compound; functional; remark; result
single V adatom on monolayer WS2; transition-state theory on HSE06//r2SCAN+rVV10 with r2SCAN+rVV10's prefactor; the same calculation in r2SCAN+rVV10 missed its lab check on barriers; "site-to-site jump frequency per path along the easiest direction at 25 °C 870000 s⁻¹; site-to-site jump frequency per path along the easiest direction at 100 °C 2.3e+07 s⁻¹; site-to-site jump frequency per path along the easiest direction at 250 °C 9.5e+08 s⁻¹; site-to-site jump frequency per path along the easiest direction at 400 °C 7.5e+09 s⁻¹"
indium adatom on molybdenum (100); transition-state theory on r2SCAN+rVV10 with PBEsol's prefactor; "this method missed its lab check on barriers; the slab's magnetism may be an artefact"; "site-to-site jump frequency per path along the easiest direction at 25 °C 0.069 s⁻¹; site-to-site jump frequency per path along the easiest direction at 100 °C 39 s⁻¹; site-to-site jump frequency per path along the easiest direction at 250 °C 54000 s⁻¹; site-to-site jump frequency per path along the easiest direction at 400 °C 3e+06 s⁻¹"
a single W adatom on two layers of pseudomorphic Mo on Ru(0001); transition-state theory on r2SCAN+rVV10; "not checked against measurements; the search for paths was incomplete; a lower route may have been missed; the adatom is partly embedded, or the surface buckles under it; the added element's arrangement is assumed; the prefactor is assumed, and may be tenfold off"; "site-to-site jump frequency per path along the easiest direction at 25 °C 29000 s⁻¹; site-to-site jump frequency per path along the easiest direction at 100 °C 1.7e+06 s⁻¹; site-to-site jump frequency per path along the easiest direction at 250 °C 1.9e+08 s⁻¹; site-to-site jump frequency per path along the easiest direction at 400 °C 2.9e+09 s⁻¹"
isolated hydrogen adatom supported on monolayer hexagonal BN; transition-state theory on rev-vdW-DF2; "the same calculation in r2SCAN+rVV10 missed its lab check on barriers; the prefactor is assumed, and may be tenfold off; only a scale, as the barrier is under 3 kT"; "site-to-site jump frequency per path along the easiest direction at 250 °C 8.3e+11 s⁻¹; site-to-site jump frequency per path along the easiest direction at 400 °C 1.9e+12 s⁻¹"
isolated Pb adatom on H-terminated Si(100)-(2×1) (one H per dimer atom); transition-state theory on rev-vdW-DF2; "the same calculation in r2SCAN+rVV10 missed its lab check on barriers; the saddle is unconfirmed; assumes that the spin changes freely along the path; the prefactor is assumed, and may be tenfold off"; "site-to-site jump frequency per path along the easiest direction at 25 °C 1.7e-13 s⁻¹; site-to-site jump frequency per path along the easiest direction at 100 °C 2.9e-08 s⁻¹; site-to-site jump frequency per path along the easiest direction at 250 °C 0.030 s⁻¹; site-to-site jump frequency per path along the easiest direction at 400 °C 67 s⁻¹"
fluorine adatom on iridium (100); transition-state theory on RPBE with r2SCAN+rVV10's prefactor; the same calculation in r2SCAN+rVV10 missed its lab check on barriers; "site-to-site jump frequency per path along the easiest direction at 25 °C 4.9e+10 s⁻¹; site-to-site jump frequency per path along the easiest direction at 100 °C 1.4e+11 s⁻¹"
In single adatom on anatase TiO2 (101), no adsorbates; transition-state theory on HSE06//r2SCAN+rVV10 with r2SCAN+rVV10's prefactor; "the same calculation in r2SCAN+rVV10 missed its lab check on barriers; the program warned about an electronic state"; "site-to-site jump frequency per path along the easiest direction at 25 °C 490000 s⁻¹; site-to-site jump frequency per path along the easiest direction at 100 °C 1e+07 s⁻¹; site-to-site jump frequency per path along the easiest direction at 250 °C 3.3e+08 s⁻¹; site-to-site jump frequency per path along the easiest direction at 400 °C 2.2e+09 s⁻¹"
a single Cu adatom on Ti(0001) under 3% of biaxial compression; transition-state theory on RPBE with PBEsol's prefactor; "not checked against measurements; the clean slab's structure differs between functionals; only a scale, as the barrier is under 3 kT"; "site-to-site jump frequency per path along the easiest direction at 25 °C 1.6e+12 s⁻¹; site-to-site jump frequency per path along the easiest direction at 100 °C 1.6e+12 s⁻¹; site-to-site jump frequency per path along the easiest direction at 250 °C 1.6e+12 s⁻¹; site-to-site jump frequency per path along the easiest direction at 400 °C 1.7e+12 s⁻¹"
one nickel atom adsorbed on the bare (001) face of β-phase Mo2N; transition-state theory on rev-vdW-DF2; the same calculation in r2SCAN+rVV10 missed its lab check on barriers; "site-to-site jump frequency per path along the easiest direction at 25 °C 0.00021 s⁻¹; site-to-site jump frequency per path along the easiest direction at 100 °C 0.33 s⁻¹; site-to-site jump frequency per path along the easiest direction at 250 °C 1500 s⁻¹; site-to-site jump frequency per path along the easiest direction at 400 °C 160000 s⁻¹"
isolated Ag adatom on H-terminated Ge(100)-(2×1) (one H per dimer atom); transition-state theory on r2SCAN+rVV10; "this method missed its lab check on barriers; it lies within the top layers, so is no ordinary adatom; may depend on the cell and k-mesh"; "site-to-site jump frequency per path along the easiest direction at 25 °C 3.6e+09 s⁻¹; site-to-site jump frequency per path along the easiest direction at 100 °C 1.1e+10 s⁻¹; site-to-site jump frequency per path along the easiest direction at 250 °C 4.3e+10 s⁻¹"
atomic Rh on a single PtS2 sheet (1T polytype, isolated adatom); transition-state theory on HSE06//r2SCAN+rVV10 with r2SCAN+rVV10's prefactor; the same calculation in r2SCAN+rVV10 missed its lab check on barriers; "site-to-site jump frequency per path along the easiest direction at 25 °C 4.8e+09 s⁻¹; site-to-site jump frequency per path along the easiest direction at 100 °C 1.9e+10 s⁻¹; site-to-site jump frequency per path along the easiest direction at 250 °C 9.5e+10 s⁻¹; site-to-site jump frequency per path along the easiest direction at 400 °C 2.3e+11 s⁻¹"
lone Ti atom adsorbed on Al(111) with both in-plane lattice constants expanded by 3%; transition-state theory on PBEsol with r2SCAN+rVV10's prefactor; not checked against measurements; "site-to-site jump frequency per path along the easiest direction at 25 °C 9.1e+08 s⁻¹; site-to-site jump frequency per path along the easiest direction at 100 °C 4.8e+09 s⁻¹; site-to-site jump frequency per path along the easiest direction at 250 °C 3.1e+10 s⁻¹; site-to-site jump frequency per path along the easiest direction at 400 °C 8.9e+10 s⁻¹"
lone Al atom adsorbed on Cu(110) with both in-plane lattice constants expanded by 3%; transition-state theory on PBEsol with r2SCAN+rVV10's prefactor; "not checked against measurements; the adatom is metastable, as it's lower once it enters or rearranges the surface"; "site-to-site jump frequency per path along the easiest direction at 25 °C 4.4e+09 s⁻¹; site-to-site jump frequency per path along the easiest direction at 100 °C 1.7e+10 s⁻¹; site-to-site jump frequency per path along the easiest direction at 250 °C 7.5e+10 s⁻¹"
individual Ge atom on an uncovered AlN(10-10) substrate; transition-state theory on HSE06//r2SCAN+rVV10 with r2SCAN+rVV10's prefactor; "the same calculation in r2SCAN+rVV10 missed its lab check on barriers; assumes that the spin changes freely along the path"; "site-to-site jump frequency per path along the easiest direction at 25 °C 1.1e+10 s⁻¹; site-to-site jump frequency per path along the easiest direction at 100 °C 3.4e+10 s⁻¹; site-to-site jump frequency per path along the easiest direction at 250 °C 1.2e+11 s⁻¹"
isolated W adatom on graphene under 1.5% biaxial tensile strain; transition-state theory on rev-vdW-DF2; "the same calculation in r2SCAN+rVV10 missed its lab check on barriers; relaxed in another spin state, of nearly the same energy; assumes that the spin changes freely along the path; functionals disagree on its spin; the prefactor is assumed, and may be tenfold off; only a scale, as the barrier is under 3 kT"; site-to-site jump frequency per path along the easiest direction at 400 °C 9.9e+11 s⁻¹
antimony adatom on osmium (0001); transition-state theory on PBEsol with r2SCAN+rVV10's prefactor; the same calculation in r2SCAN+rVV10 missed its lab check on barriers; "site-to-site jump frequency per path along the easiest direction at 25 °C 6.1e+08 s⁻¹; site-to-site jump frequency per path along the easiest direction at 100 °C 3.1e+09 s⁻¹; site-to-site jump frequency per path along the easiest direction at 250 °C 1.9e+10 s⁻¹; site-to-site jump frequency per path along the easiest direction at 400 °C 5.4e+10 s⁻¹"
oxygen adatom on tungsten (211); transition-state theory on r2SCAN+rVV10 with PBEsol's prefactor; "this method missed its lab check on barriers; the program warned about an electronic state; the slab's magnetism may be an artefact"; "site-to-site jump frequency per path along the easiest direction at 25 °C 4.6e-05 s⁻¹; site-to-site jump frequency per path along the easiest direction at 100 °C 0.14 s⁻¹; site-to-site jump frequency per path along the easiest direction at 250 °C 1400 s⁻¹; site-to-site jump frequency per path along the easiest direction at 400 °C 220000 s⁻¹"
a single Ru adatom on Ag(111) under 3% of biaxial compression; transition-state theory on PBEsol with r2SCAN+rVV10's prefactor; "not checked against measurements; only a scale, as the barrier is under 3 kT"; "site-to-site jump frequency per path along the easiest direction at 25 °C 5.7e+11 s⁻¹; site-to-site jump frequency per path along the easiest direction at 100 °C 7e+11 s⁻¹; site-to-site jump frequency per path along the easiest direction at 250 °C 8.9e+11 s⁻¹; site-to-site jump frequency per path along the easiest direction at 400 °C 1e+12 s⁻¹"